First-principles data

Task: estimate the GLLB-SC result for MgZnTe$_{2}$ (P3m1, No. 156).
Answer: m$_{e}$* 0.15 m_e

Q: What does WC give for Na$_{2}$Hf$_{3}$Cl$_{8}$ (R3m, No. 160) (remark: doubtful)?
A: The m$_{e}$* is 1.07 m_e.

Q: What does DFT (PBEsol) give for MgSnO$_{2}$ (P2$_{1}$/m, No. 11) (+1% uniaxial strain along [010])?
A: The m$_{e}$* is 0.66 m_e.

Task: estimate the DFT (r2SCAN) result for SnSiO$_{4}$ (C2/m, No. 12).
Answer: m$_{e}$* 0.57 m_e

Q: What does DFT (PBEsol) give for SiGe (P2$_{1}$/m, No. 11) (+2% biaxial strain in the (001) plane) (remark: doubtful: the gap is so narrow that the bands may be inverted)?
A: The m$_{e}$* is 0.14 m_e.

Task: estimate the revTPSS result for Li$_{2}$TaNbO$_{6}$ (R$\bar{3}$, No. 148).
Answer: m$_{e}$* 0.63 m_e

Q: What does DFT (PBE) give for Ga3AlO6 (R3)?
A: The m$_{e}$* is 0.26 m_e.

Task: estimate the DFT (PBEsol) result for Ga$_{2}$Al$_{3}$P$_{4}$As (R3m, No. 160).
Answer: m$_{e}$* 0.33 m_e

Q: What does DFT (PBE) give for Y$_{2}$Sc$_{3}$In$_{2}$N$_{7}$ (Imm2, No. 44)?
A: The m$_{e}$* is 0.31 m_e.

Task: estimate the BLYP result for ScF3 (Pm-3m) (remark: doubtful).
Answer: m$_{e}$* 1.67 m_e

Q: What does DFT (PBEsol) give for NaMnH$_{3}$ (Pm$\bar{3}$m, No. 221) (remark: not the ground state; doubtful: the gap is so narrow that the bands may be inverted)?
A: The m$_{e}$* is 1.79 m_e.

Task: estimate the DFT (PBE) result for Cu$_{2}$Se (Pn$\bar{3}$m, No. 224).
Answer: m$_{e}$* 0.35 m_e

Q: What does DFT (PBEsol) give for a free-standing 2D crystal of SnCdSe$_{2}$ (on the lattice of SnHgSe2)?
A: The m$_{e}$* is 0.30 m_e.

Q: What does DFT (PBEsol) give for CaZrO$_{2}$I$_{2}$ (P4mm, No. 99) (at 2 GPa)?
A: The m$_{e}$* is 0.73 m_e.

Q: What does DFT (PBEsol) give for InAlO3 (R3c) (+0.75% uniaxial strain along [1-100])?
A: The m$_{e}$* is 0.28 m_e.

Q: What does DFT (PBE) give for HfGeO$_{4}$ (Cmmm, No. 65)?
A: The m$_{e}$* is 0.32 m_e.

Task: estimate the DFT (r2SCAN) result for Sc$_{2}$Sn$_{2}$O$_{7}$ (Fd$\bar{3}$m, No. 227).
Answer: m$_{e}$* 0.42 m_e

Task: estimate the BLYP result for cubic K$_{2}$SiF$_{6}$.
Answer: m$_{e}$* 0.55 m_e

Q: What does r2SCAN+rVV10+SOC give for rosiaite (PbSb$_{2}$O$_{6}$) (+2.4% biaxial strain in the (10-10) plane)?
A: The m$_{e}$* is 0.40 m_e.

Task: estimate the DFT (PBEsol) result for Ca$_{2}$PH (P$\bar{6}$m2, No. 187) (at 6 GPa).
Answer: m$_{e}$* 1.48 m_e

Q: What does DFT (PBE) give for Mg$_{2}$ZnO$_{3}$ (P$\bar{3}$m1, No. 164)?
A: The m$_{e}$* is 0.30 m_e.

Task: estimate the DFT (PBEsol) result for YSc$_{3}$O$_{6}$ (R3, No. 146) (+0.8% uniaxial strain along [0001]).
Answer: m$_{e}$* 1.58 m_e

Q: What does DFT (PBEsol) give for YSc2In2N5 (Imm2) (-2% biaxial strain in the (001) plane)?
A: The m$_{e}$* is 0.27 m_e.

Task: estimate the r2SCAN+rVV10 result for H$_{4}$MnO$_{2}$Br$_{2}$ (C2/m, No. 12) (+2% uniaxial strain along [010]) (remark: not the ground state; doubtful).
Answer: m$_{e}$* 1.89 m_e

Task: estimate the DFT (r2SCAN) result for YSc$_{4}$InN$_{6}$ (Cm, No. 8).
Answer: m$_{e}$* 0.30 m_e

Task: estimate the PW91 result for LiNbCl$_{6}$ (R$\bar{3}$, No. 148).
Answer: m$_{e}$* 1.88 m_e

Task: estimate the DFT (PBEsol) result for Sr$_{2}$ScNbO$_{6}$ (Amm2, No. 38) (+3% biaxial strain in the (010) plane, other dimensions held) (remark: doubtful).
Answer: m$_{e}$* 1.74 m_e

Q: What does optB88-vdW give for BAl$_{3}$P$_{2}$As$_{2}$ (P3m1, No. 156)?
A: The m$_{e}$* is 0.14 m_e.

Task: estimate the PBE+D3(BJ) result for W$_{2}$Mo$_{2}$Se$_{7}$Te (P3m1, No. 156).
Answer: m$_{e}$* 0.52 m_e

Q: What does DFT (PBEsol) give for CuP2 (P21/c) (+1.6% uniaxial strain along [010])?
A: The m$_{e}$* is 0.73 m_e.

Q: What does DFT (PBEsol) give for Tl$_{3}$AsO$_{3}$ (R3m, No. 160)?
A: The m$_{e}$* is 0.58 m_e.

Task: estimate the SCAN result for a free-standing 2D crystal of GeBi$_{2}$Te$_{4}$ (+2% uniaxial strain along a shortest lattice vector).
Answer: m$_{e}$* 0.10 m_e